Calculated properties

| Compound | Space group | Functional | Result | expt. |
|---|---|---|---|---|
| V5CuOs4 | P4/mmm | PBEsol | density 13.64 g/cm³; mean distance to the nearest neighbour 2.563 Å; lattice constant a 2.997 Å; lattice constant c 14.63 Å; mean distance from the Os site to its 13 nearest neighbours 2.737 Å | - |
| Co4PtAl3 | P4mm | PBEsol | density 8.649 g/cm³; mean distance to the nearest neighbour 2.421 Å; lattice constant a 2.981 Å; lattice constant c 11.06 Å; mean distance from the Pt site to its 9 nearest neighbours 2.605 Å | - |
| cubic cesium lead chloride | - | r2SCAN | density 4.055 g/cm³; mean distance to the nearest neighbour 3.073 Å; lattice constant a 5.676 Å; mean distance from the Cl site to its 2 nearest neighbours 2.838 Å | density 4.168 g/cm³ (cubic perovskite, 323 K, X-ray density), a = 5.605 Å (cubic) |
| Zr4LiC2Bi | P-6m2 | r2SCAN | density 6.569 g/cm³; mean distance to the nearest neighbour 2.548 Å; lattice constant a 3.388 Å; lattice constant c 15.38 Å; mean distance from the Li site to its 6 nearest neighbours 3.388 Å | - |
| Ga2SeS | P-6m2 | r2SCAN+D3(BJ) | density 4.526 g/cm³; mean distance to the nearest neighbour 2.391 Å; lattice constant a 3.666 Å; lattice constant c 15.79 Å; mean distance from the Ga site to its 4 nearest neighbours 2.402 Å | - |
| ZrPdCuIn | F-43m | r2SCAN | density 9.107 g/cm³; mean distance to the nearest neighbour 2.813 Å; lattice constant a 6.497 Å; mean distance from the Pd site to its 8 nearest neighbours 2.813 Å | - |
| TiRu3 | I4/mmm | r2SCAN | density 10.38 g/cm³; mean distance to the nearest neighbour 2.685 Å; lattice constant a 3.798 Å; lattice constant c 7.788 Å; mean distance from the Ru site to its 12 nearest neighbours 2.708 Å | - |
| InNiGaF6 | P312 | HSE06 | density 4.057 g/cm³; lattice constant a 5.255 Å; mean distance from the Ni site to its 4 nearest neighbours 2.020 Å | - |
| Mg3ZnO4 | Cmmm | HSE06 | density 4.468 g/cm³; mean distance to the nearest neighbour 2.099 Å; lattice constant a 5.965 Å; lattice constant b 8.439 Å; lattice constant c 2.987 Å; mean distance from the Zn site to its 6 nearest neighbours 2.131 Å | - |
| PdTe2Br6 | P-1 | r2SCAN+D3(BJ) | density 4.664 g/cm³; mean distance to the nearest neighbour 2.494 Å; lattice constant a 5.144 Å; lattice constant b 6.747 Å; lattice constant c 9.196 Å; mean distance from the Te site to its 3 nearest neighbours 2.538 Å | - |
| LiZrIrSi | F-43m | HSE06 | density 9.048 g/cm³; mean distance to the nearest neighbour 2.668 Å; lattice constant a 6.160 Å; mean distance from the Zr site to its 8 nearest neighbours 2.668 Å | - |
| Ga3In3P2Sb4 | Cm | r2SCAN | density 5.312 g/cm³; mean distance to the nearest neighbour 2.546 Å; lattice constant a 7.451 Å; lattice constant b 13.01 Å; lattice constant c 7.518 Å; β of the conventional cell 109.0 ° | - |